Simulation summary

r2SCAN+D4 run on monoclinic LiB₂₄N₂₄ (P2/m, no. 10) finished: bulk modulus K = 143 GPa
r²SCAN run on tetragonal ordered Mg₀.₅Cd₀.₅BeS₂ (I4̄, no. 82) finished: crystallographic density Dx = 3.16 g/cm3, energy relative to competing phases = 49 meV per atom, energy of cohesion = 3.96 eV/atom
band alignment in G0W0 (on r2SCAN's bands) run on RaBa(O2)2 (Pnma), (401) surface finished: G0W0 ionization potential = 5.48 eV, electron affinity from one-shot GW = 0.09 eV
r2SCANh run on hexagonal ZrCa₂O₃ (P6₃/mmc, no. 194) finished: atomic volume = 13 Å³ per atom
r²SCAN run on Cu3TiO4 (C2/m) finished: calculated E_gap = 0.8 eV; vs measured: Cu3TiO4 (phase not stated): optical gap = 2.15 eV ((Ahν)^1/2 plot, UV-Vis DRS Tauc plot)
r²SCAN run on ScTi2GeN2 (P63mc), (10-10) surface finished: surface energy = 1.4 J/m2
r²SCAN run on monoclinic GaHgO₂ (C2/m, no. 12) finished: formation energy per atom = -1.4 eV/atom
r²SCAN run on triclinic YBiSc₂B₄O₁₂ (P1̄, no. 2), (011̄) surface finished: ionization energy = 6.7 eV